r2SCAN+rVV10 run on clean Mo(110) surface, MoCl5 adsorbed on a full inhibitor layer of benzotriazole (bound by benzotriazole → C6H5N3*; 2.0 per nm²), 1.54 nm² of surface per supercell (remark: the inhibitors move aside, over an unknown barrier) finished: shortest chlorine–molybdenum distance, from the molecule to the surface = 2.52 angstrom, shortest Mo–N distance between the molecule and an inhibitor (Mo in the molecule, N in the inhibitor) = 2.18 angstrom, vertical distance of the precursor's Mo above the undisturbed layer's highest heavy atom = 1.4 angstrom, Bader net charge of the adsorbate = -1.24 e
r2SCAN+rVV10 run on amorphous MoO₃ surface bearing 4.1 OH groups per square nanometer, a model of the native oxide on Mo metal, MoCl5 adsorbed on a full inhibitor layer of ethanol (bound by EtOH + OH* → C2H5O* + H2O; 3.4 per nm²), less one molecule per cell,, 1.46 nm² of surface per supercell (remark: one patch of a glass that a learned potential made) finished: shortest chlorine–molybdenum distance, from the molecule to the surface = 2.50 angstrom, shortest molybdenum–oxygen distance, from the molecule to the surface = 1.82 angstrom, vertical distance of the precursor's Mo above the undisturbed layer's highest heavy atom = 0.6 angstrom, Bader net charge of the adsorbate = -0.28 e